{"compound": "HfZrS3Se", "space_group": "C2/m", "system": "sheet, 1 layer", "method": "WC", "ionization potential (IP) [eV]": 6.1}
{"compound": "cubic Li₈Rh₄Al₃Ga", "space_group": "P4̄3m", "method": "LAK", "reflectance at 589 nm [%]": 67.61, "589 nm refractive index": 1.725, "193 nm refractive index": 1.097, "k (193 nm)": 1.158}
{"compound": "monoclinic Ta₃V₃O₁₃", "space_group": "Cm", "system": "N_O (site 12 of 13), 1 out of 26", "method": "HSE06 hybrid DFT", "remark": "doubtful: the cells may differ in a second way, such as a distortion that only some of them made, so their differences needn't come from the stated change", "theoretical largest energy gap near the Fermi level [eV]": 2.127, "theoretical electronic gap between occupied and empty levels [eV]": 2.127}
{"compound": "rhombohedral V₃Ru₃Ga₂", "space_group": "R3m", "system": "(112̄0) slab, 4.2-Å-thick slab", "method": "DFT (PBEsol)", "work function Φ [eV]": 4.6}
{"compound": "ordered GeSe₀.₅Te₀.₅", "system": "Br_Se in a sheet, in-plane strain εxx = εyy = +0.75%, 25% Br", "method": "HSE06 hybrid DFT", "remark": "doubtful", "work function Φ [eV]": 3.1}
{"compound": "Rh2Pd", "space_group": "I4/mmm", "system": "Cu substituting for Rh, 1 in 18", "method": "DFT (PBEsol)", "density of states within about 0.4 eV of the Fermi energy [states/eV per atom]": 1.571}
{"compound": "tetragonal Ba₃AlO₅", "space_group": "I4/mcm", "system": "Zn_Al, 1 out of 8", "method": "PET-OMAD-S (machine-learned potential)", "substitutional energy [eV]": 5.6}
{"compound": "CsScHgF6", "space_group": "P312", "method": "HSE06 hybrid DFT", "lattice constant a [Å]": 5.957}